near-interface Si dangling bond with three Si back-bonds at Si2N2O/Si(001), 1.0 Å into the Si from interface 2, total charge 0, reaction: Si• + H2O → Si-OH + H by r2SCAN+rVV10 (remark: one path at one site in one model; the bonds that change differ from those named; the released atom ends up bonded, not free; not checked against measurements) => reverse activation energy 1.22 eV